* YBrClI (space group P-1): GGA-PBEsol Debye temperature derived from elastic moduli 140.7 K